{"formula": "HgGeSbBi", "sg": "R3m", "xc": "PBE", "volume [Å³/atom]": 35}